- TiNbCN (P4/mmm): PET-OMAD-S (machine-learned potential) bulk modulus B 279 GPa
- BaCuScSe3 (P2_1/m): DFT-PBEsol bulk modulus B 52 GPa
- Sc2In2AlN5 (R3m): PET-OMAD-S+D3(BJ) (machine-learned potential) bulk modulus B 213 GPa
- CoSe (P6_3/mmc): DFT-r2SCAN bulk modulus B 141 GPa
- Rb2AgTlI4 (P2/m): SevenNet-0+D3(BJ) (machine-learned potential) bulk modulus B 12 GPa
- C2GeSi9 (P3m1): GFN1-xTB (tight binding) bulk modulus B 93 GPa
- InAl2P3 (Imm2): DFT-PBEsol bulk modulus B 80 GPa
- InGaBi2 (Pmm2): DFT-PBEsol bulk modulus B 49 GPa